First-principles data

Q: What does r2SCAN give for Sc2MgAg intermetallic (P4/mmm, no. 123)?
A: The electric field gradient (EFG) V_zz at scandium nuclei is 0.70 ×10²¹ V/m², the EFG asymmetry (Sc) is 0.00, the magnitude of C_Q(Sc) is 3.71 MHz, the highest Sc NQR frequency is 0.796 MHz, the electric field gradient (EFG) V_zz at magnesium nuclei is 0.66 ×10²¹ V/m² and the EFG asymmetry (Mg) is 0.00.

Task: estimate the r2SCAN+U+rVV10 result for CuSiF6·4H2O (P21/c).
Answer: Bader volume averaged over Cu sites 9.2 Å3, Bader volume averaged over H sites 1.6 Å3, Bader volume averaged over Si sites 2.3 Å3, Bader volume averaged over O sites 15.5 Å3 and Bader volume averaged over F sites 13.6 Å3

Q: What does r2SCAN give for YNiZn2 (Cmcm)?
A: The imaginary dielectric function ε_2 (interband only) at 0.5 eV is 75, the imaginary dielectric function ε_2 (interband only) at 0.75 eV is 43, the imaginary dielectric function ε_2 (interband only) at 1 eV is 30, the imaginary dielectric function ε_2 (interband only) at 1.25 eV is 22, the imaginary dielectric function ε_2 (interband only) at 1.5 eV is 17 and the imaginary dielectric function ε_2 (interband only) at 2 eV is 14.

Task: estimate the r2SCAN result for BaIrSnGe2 (barium iridium tin germanide) (I4mm, no. 107).
Answer: mean atomic volume 23.0 Å^3/atom